First-principles data

| crystal | space group | case | method | result |
|---|---|---|---|---|
| Ni2Ge(BO3)2 | R-3 | (0001) surface, ending in half a plane of Ge over BO3 | r²SCAN+U+rVV10 | local moment on the nickel atoms nearest the surface 1.68 μB |
| KIrF6 | R-3, #148 | (11-20) slab, top layer F, then F, F and KIr | r²SCAN | local moment on the iridium atoms nearest the surface 0.88 μB |
| Sr(VO)2(PO4)2 | Fdd2 | (010) surface, ending in V over 2 O | r²SCAN+U | local moment on the vanadium atoms nearest the surface 0.71 μB |
| Ce2Ni5B4 | C2/m | (110) surface, ending in B over Ni | r²SCAN | local moment on the cerium atoms nearest the surface 0.87 μB |
| CuNiS2 | Cmc21, #36 | (010) slab, top layer S, then Ni | r²SCAN | local moment on the nickel atoms nearest the surface 0.00 μB |
| CaNbF6 | C2/m, #12 | (100) slab, top layer F, then CaNbF4 | r²SCAN | local moment on the niobium atoms nearest the surface 0.44 μB |
| AlB2-type CrB2 | P6/mmm | (10-11) surface, ending in B over Cr | r²SCAN | local moment on the chromium atoms nearest the surface 2.14 μB |
| Ga2CrMoO6 | C2/c | (001) surface, ending in 3 O over Ga | r²SCAN+U | local moment on the molybdenum atoms nearest the surface 1.52 μB; local moment on the chromium atoms nearest the surface 2.27 μB |
| YbCuSi | P63/mmc, #194 | (0001) slab, top layer half a layer of Yb, then CuSi | r²SCAN | local moment on the ytterbium atoms nearest the surface 0.03 μB |
| Zr3Cr2Ga6 | Pmmn, #59 | (001) slab, top layer 2 Ga, then 2 Zr, 2 Ga and Zr | r²SCAN | local moment on the chromium atoms nearest the surface 3.15 μB |
| NbMnP | Pnma | (001) surface, ending in Mn over P | r²SCAN | local moment on the manganese atoms nearest the surface 3.96 μB |
| Fe2InO4 | P2/c, #13 | (20-1) slab, top layer O, then Fe, O, O, In, O, Fe and O | r²SCAN | local moment on the iron atoms nearest the surface 3.48 μB |